DFT results

r2SCAN run on orthorhombic NbNi5Pd3 (space group Imm2), constrained to the NbPd3Au5 lattice finished: ⟨d_NN⟩ = 2.714 Å, ⟨d⟩ from the Ni site to its 12 NNs = 2.884 Å
HSE06 run on cubic sodium oxide (space group Fd-3m), (111) in-plane biaxial strain of +2%, no out-of-plane cell relaxation finished: ⟨d_NN⟩ = 2.176 Å, min. O–1NN distance = 2.173 Å, maximum first-shell O–neighbour separation r_max = 2.179 Å
r2SCAN run on tetragonal VCr2Mn3 (space group P4/mmm), +1.12% [001]/[110] shear strain finished: ⟨d_NN⟩ = 2.419 Å, min. Mn–1NN distance = 2.414 Å, maximum first-shell Mn–neighbour separation r_max = 2.468 Å
r2SCAN run on V3Mo2Cr4 (space group P-3m1), +3% shear strain between [1-100] and [11-20] finished: ⟨d_NN⟩ = 2.503 Å, min. Cr–1NN distance = 2.471 Å, maximum first-shell Cr–neighbour separation r_max = 2.609 Å
r2SCAN run on orthorhombic Hf3Pd4Si4 (space group Immm), constrained to the Nb3Pd4Si4 lattice finished: ⟨d_NN⟩ = 2.477 Å, Hf-site bond distance averaged over the first neighbor shell = 2.866 Å
r2SCAN run on monoclinic Ag3Cl5 (space group C2/m), +3% [010] uniaxial strain, lateral dimensions fixed finished: ⟨d_NN⟩ = 2.459 Å, min. Ag–1NN distance = 2.454 Å, maximum first-shell Ag–neighbour separation r_max = 2.584 Å
r2SCAN+rVV10 run on hexagonal ZrMoS2Te2 (space group P-6m2), constrained to the TiMoS2Te2 lattice finished: ⟨d_NN⟩ = 2.683 Å, ⟨d⟩ from the Zr site to its 6 NNs = 2.912 Å
r2SCAN+rVV10 run on WInOCl4 (space group C2/m), on the lattice of WInOBr4 finished: ⟨d_NN⟩ = 2.361 Å, Cl-site bond distance averaged over the first neighbor shell = 2.370 Å
r2SCAN run on rhombohedral Zr5In2N3 (space group R-3m), constrained to the Ti5In2N3 lattice finished: ⟨d_NN⟩ = 2.301 Å, Zr-site bond distance averaged over the first neighbor shell = 2.166 Å
r2SCAN run on orthorhombic Sr3Cd2O5 (space group Immm), constrained to the Sr3Cu2O5 lattice finished: ⟨d_NN⟩ = 2.118 Å, ⟨d⟩ from the Cd site to its 4 NNs = 2.025 Å
r2SCAN run on orthorhombic SrAg2Pt (space group Cmcm), constrained to the SrMg2Pt lattice finished: ⟨d_NN⟩ = 2.863 Å, ⟨d⟩ from the Ag site to its 6 NNs = 2.887 Å
HSE06 run on rhombohedral indium sulfide (space group R-3c), +3.6% [11-20]/[1-100] shear strain finished: ⟨d_NN⟩ = 2.546 Å, min. S–1NN distance = 2.536 Å, maximum first-shell S–neighbour separation r_max = 2.745 Å
r2SCAN+rVV10 run on monoclinic SnPb7Se4Te4 (space group Pm), (010) in-plane biaxial strain of -2.4%, no out-of-plane cell relaxation finished: ⟨d_NN⟩ = 3.047 Å, min. Sn–1NN distance = 2.984 Å, maximum first-shell Sn–neighbour separation r_max = 3.178 Å
PBEsol run on tetragonal CsKOsO4 (space group I-4), constrained to the CsRbOsO4 lattice finished: ⟨d_NN⟩ = 2.103 Å, ⟨d⟩ from the K site to its 4 NNs = 2.676 Å
r2SCAN run on La2TiZnAs2O2 (space group P-4m2), on the lattice of La2TiZnSb2O2 finished: ⟨d_NN⟩ = 2.519 Å, ⟨d⟩ from the As site to its 4 NNs = 2.614 Å
PBEsol run on tetragonal Co5Ir (space group P4/mmm), (001) in-plane biaxial strain of -1.5%, no out-of-plane cell relaxation finished: ⟨d_NN⟩ = 2.432 Å, min. Ir–1NN distance = 2.511 Å, maximum first-shell Ir–neighbour separation r_max = 2.553 Å
r2SCAN run on tetragonal VTl2F4 (space group I4/mmm), (110) in-plane biaxial strain of -3%, no out-of-plane cell relaxation finished: ⟨d_NN⟩ = 2.217 Å, min. V–1NN distance = 2.038 Å, maximum first-shell V–neighbour separation r_max = 2.051 Å
r2SCAN run on NaGaCl3Br (space group Cm), -3.6% uniaxial strain along [010], other dimensions held finished: ⟨d_NN⟩ = 2.317 Å, min. Br–1NN distance = 2.327 Å, maximum first-shell Br–neighbour separation r_max = 2.327 Å
r2SCAN+rVV10 run on trigonal NiGeS3 (space group P-31m), constrained to the SnGeS3 lattice finished: ⟨d_NN⟩ = 2.366 Å, ⟨d⟩ from the Ni site to its 6 NNs = 2.435 Å
r2SCAN+D3(BJ) run on orthorhombic SbSe (space group Imm2), (010) in-plane biaxial strain of -4.5%, no out-of-plane cell relaxation finished: ⟨d_NN⟩ = 2.665 Å, min. Sb–1NN distance = 2.665 Å, maximum first-shell Sb–neighbour separation r_max = 2.941 Å
r2SCAN run on monoclinic TiWO4 (space group C2/m), constrained to the TiVO4 lattice finished: ⟨d_NN⟩ = 1.843 Å, W-site bond distance averaged over the first neighbor shell = 1.750 Å
PBEsol run on chalcopyrite cadmium germanium arsenide (space group I-42d), (110) in-plane biaxial strain of +1.5%, no out-of-plane cell relaxation finished: ⟨d_NN⟩ = 2.513 Å, min. As–1NN distance = 2.471 Å, maximum first-shell As–neighbour separation r_max = 2.652 Å
r2SCAN run on Ga8As3Sb5 (space group R3m), on the lattice of In8As3Sb5 finished: ⟨d_NN⟩ = 2.714 Å, ⟨d⟩ from the Ga site to its 4 NNs = 2.770 Å
r2SCAN run on tetragonal Ga3PBi2 (space group P4/mmm), constrained to the In3PBi2 lattice finished: ⟨d_NN⟩ = 2.992 Å, Ga-site bond distance averaged over the first neighbor shell = 3.343 Å